First-principles data

compound, theory, result
film of CuAu (101) on CoSi2 (110) (fluorite structure), r2SCAN+rVV10, ideal work of separation 2.80 J/m2; Wad (capped at 2γ_metal) 2.80 J/m2; wetting angle 7 deg; interfacial separation 2.09 Å
tetragonal Mo5Si3 (100) deposited on tetragonal MoB (001), r2SCAN+rVV10, ideal work of separation 4.38 J/m2; d_min (film–substrate) 1.98 Å; ΔΦ (Mo5Si3 relative to MoB) -0.07 eV